r2SCAN+rVV10 gives a surface Co atom (bonded to 7 Si, and to I of the adsorbate; 0.4 Å below the adsorbate-free surface's top heavy atom) beside intact adsorbed HI on CoSi₂(111) (bare, Si-Co-Si termination) (θ = 0.91 nm⁻²) (remark: at best metastable, as a reacted form is lower) a smallest bonded Co–Si distance of 2.31 Å, a longest Co-Si bond distance of 2.45 Å and a cobalt–iodine bond distance to the adsorbate of 2.60 Å.